Q: What does r2SCAN+rVV10 give for KCe2S4 (space group Fd-3m)?
A: The enthalpy of formation is -2.03 eV per atom.

Task: estimate the r2SCAN+rVV10 result for Tl3Pb2BiSe6 (space group C2/m).
Answer: enthalpy of formation -0.48 eV per atom

Task: estimate the r²SCAN result for TaNb2Ga (space group P4/mmm).
Answer: enthalpy of formation -0.24 eV per atom

Q: What does r²SCAN give for CsTc2F11 (space group Ibam)?
A: The enthalpy of formation is -2.47 eV per atom.

Q: What does r²SCAN give for HfZr3Co2 (space group Fmm2)?
A: The enthalpy of formation is -0.18 eV per atom.

Task: estimate the r2SCAN+rVV10 result for YTeAt (space group Pmmn).
Answer: enthalpy of formation -1.53 eV per atom

Q: What does r2SCAN+rVV10 give for FrK4I5 (space group Immm)?
A: The enthalpy of formation is -1.67 eV per atom.

Task: estimate the r²SCAN result for NdRh2Ge2 (space group I4/mmm).
Answer: enthalpy of formation -0.96 eV per atom

Task: estimate the r²SCAN result for RhCu3Zn6 (space group P21/m).
Answer: enthalpy of formation -0.18 eV per atom

Q: What does r²SCAN give for SrLaAuGe (space group F-43m)?
A: The enthalpy of formation is -0.81 eV per atom.

Q: What does r²SCAN give for Y3RhCu3 (space group C2/m)?
A: The enthalpy of formation is -0.38 eV per atom.

Task: estimate the r²SCAN result for Y2MnRh4As3 (space group P-4m2).
Answer: enthalpy of formation -0.95 eV per atom

Task: estimate the r²SCAN result for Ti2CuZn3 (space group Fmmm).
Answer: enthalpy of formation -0.20 eV per atom

Task: estimate the r2SCAN+rVV10 result for BiSnSe3 (space group P21/m).
Answer: enthalpy of formation -0.38 eV per atom

Q: What does r2SCAN+U give for NbVO4 (space group I41/a)?
A: The enthalpy of formation is -2.75 eV per atom.

Task: estimate the r²SCAN result for Ni8Pt3Ga (space group Cm).
Answer: enthalpy of formation -0.12 eV per atom

Task: estimate the r²SCAN result for BaCoZn2Ga (space group P4/mmm).
Answer: enthalpy of formation -0.21 eV per atom

Q: What does r²SCAN give for Sr2RuCu3Ge4 (space group P-4m2)?
A: The enthalpy of formation is -0.37 eV per atom.

Q: What does r²SCAN give for Hf4Ti2C3P3 (space group C2/c)?
A: The enthalpy of formation is -1.18 eV per atom.

Task: estimate the r2SCAN+rVV10 result for Fr2KPuBr6 (space group Fm-3m).
Answer: enthalpy of formation -1.99 eV per atom

Task: estimate the r²SCAN result for Sc5Co2AgIn2 (space group P4/mbm).
Answer: enthalpy of formation -0.31 eV per atom

Task: estimate the r²SCAN result for MnPtGa (space group P-6m2).
Answer: enthalpy of formation -0.58 eV per atom

Task: estimate the r2SCAN+rVV10 result for C2H7N7O3 (space group Fdd2).
Answer: enthalpy of formation -0.12 eV per atom

Task: estimate the r2SCAN+rVV10 result for C18H28Br2O2 (space group P-1).
Answer: enthalpy of formation -0.18 eV per atom